r2SCAN molecular dynamics predicts that the recoil ejection of SiO2 from the surface of Si0.5Ge0.5(100) (2×1), H-capped on every dimer atom, with 3.3 nm⁻² of extra O added (outward-normal kick to the whole SiO2 group incl. shared ligands, 1 Si-Ge, 1 Si-O and 2 O-Si bonds to the surface, Si 2.69 Å below the highest atom, 1.22 nm² cell, 0 K, one trajectory, 16.15 eV recoil, departing fragment = kicked atoms plus ligands that stayed on them, minus any that broke away) has an inward force on the departing fragment at 83.02 fs of 0.31 eV/Å, an inward force on the departing fragment at 100.85 fs of 1.43 eV/Å, an inward force on the departing fragment at 123.35 fs of 2.20 eV/Å and an inward force on the departing fragment at 157.85 fs of -0.18 eV/Å.
r2SCAN molecular dynamics gives the recoil ejection of HfF from the surface of (-111) surface of monoclinic HfO2, hydroxylated with 2.3 terminal and 2.3 bridging OH groups per nm², after exchange of OH for F at 4.6 per nm² (outward-normal kick to the whole HfF group incl. shared ligands, 5 Hf-O, 1 Hf-F and 1 F-Hf bonds to the surface, Hf 1.19 Å below the highest atom, 1.31 nm² cell, 0 K, one trajectory, 19.54 eV recoil, departing fragment = kicked atoms plus ligands that stayed on them, minus any that broke away) (remark: may be off, as the trajectory didn't conserve energy well) an inward force on the departing fragment at 147.75 fs of 3.00 eV/Å, an inward force on the departing fragment at 201.37 fs of 1.66 eV/Å and an inward force on the departing fragment at 270 fs of 1.08 eV/Å.
r2SCAN molecular dynamics gives the recoil ejection of SO2 from the surface of monolayer of MoS2, then modified (S replaced by 2 O: 5.7 per nm²) (single-trajectory MD, 1.678 eV recoil of the whole SO2 group along the outward surface normal, 2 S-O bonds to the surface, S 0.71 Å below the highest atom, 1.40 nm² cell, 0 K, departing fragment including ligands taken along by the kicked atoms and excluding any that broke off) (remark: may be off, as the trajectory didn't conserve energy well) an inward force on the departing fragment at 35.04 fs of 2.48 eV/Å, an inward force on the departing fragment at 248.04 fs of 0.30 eV/Å, an inward force on the departing fragment at 305.03 fs of 0.75 eV/Å, an inward force on the departing fragment at 368.03 fs of 1.09 eV/Å, an inward force on the departing fragment at 437.03 fs of 1.65 eV/Å and an inward force on the departing fragment at 512.03 fs of -1.94 eV/Å.
r2SCAN molecular dynamics gives the recoil ejection of ZrF2 from the surface of fluorinated m-ZrO2 (001) bearing 7.5 bridge-bonded F per nm² (one trajectory at a recoil energy of 13.88 eV, collective outward-normal kick to ZrF2 including bridging ligands, 4 Zr-O and 2 F-Zr surface bonds, Zr 1.14 Å below the highest atom, 1.07 nm² cell, 0 K, departing species defined as the kicked atoms and any ligands hanging on them, excluding any that split off) an inward force on the departing fragment at 134.03 fs of 0.91 eV/Å, an inward force on the departing fragment at 167.03 fs of 2.13 eV/Å, an inward force on the departing fragment at 203.03 fs of 1.37 eV/Å and an inward force on the departing fragment at 242.03 fs of 1.37 eV/Å.
r2SCAN molecular dynamics gives the recoil ejection of MoO from the surface of Mo(110), with half a layer of O in threefold hollows (2×1), then modified (added F: 7.2 per nm²) (kick along the outward normal to the group MoO as a whole with ligands that it shared with its neighbours, which has 10 Mo-Mo, 1 Mo-F, 1 Mo-O and 2 O-Mo bonds to the surface and whose Mo lies 1.42 Å below the highest atom, 1.12 nm² cell at 0 K, one trajectory after a recoil of 15.35 eV, the departing fragment being the kicked atoms with any ligands that hung on them, less any that have broken away) an inward force on the departing fragment at 106.93 fs of 3.40 eV/Å, an inward force on the departing fragment at 135.6 fs of -0.23 eV/Å, an inward force on the departing fragment at 167.26 fs of 0.17 eV/Å and an inward force on the departing fragment at 206.31 fs of -0.83 eV/Å.
r2SCAN molecular dynamics predicts that the recoil ejection of SiO3 from the surface of bare β-Si3N4(10-10) after 2 N → 3 O substitution at 6.0 nm⁻² (kick along the outward normal to the group SiO3 as a whole with ligands that it shared with its neighbours, which has 1 Si-O and 3 O-Si bonds to the surface and whose Si lies 2.42 Å below the highest atom, 1.32 nm² cell at 0 K, one trajectory after a recoil of 29.67 eV, the departing fragment being the kicked atoms with any ligands that hung on them, less any that have broken away) has an inward force on the departing fragment at 6.35 fs of 11.90 eV/Å, an inward force on the departing fragment at 13.17 fs of 11.00 eV/Å, an inward force on the departing fragment at 20.13 fs of 8.94 eV/Å, an inward force on the departing fragment at 29.11 fs of 7.21 eV/Å, an inward force on the departing fragment at 39.53 fs of 7.44 eV/Å and an inward force on the departing fragment at 53.08 fs of 6.80 eV/Å.
r2SCAN molecular dynamics gives the recoil ejection of AlCl2 from the surface of initially bare Al(100), then modified (added Cl: 18.9 per nm²) (kick along the outward normal to the group AlCl2 as a whole, which has 2 Al-Cl bonds to the surface and whose Al lies 1.30 Å below the highest atom, 1.27 nm² cell at 0 K, one trajectory after a recoil of 2.353 eV, the departing fragment being the kicked atoms with any ligands that hung on them, less any that have broken away) (remark: may be off, as the trajectory didn't conserve energy well) an inward force on the departing fragment at 845.45 fs of 0.17 eV/Å and an inward force on the departing fragment at 977.91 fs of 0.05 eV/Å.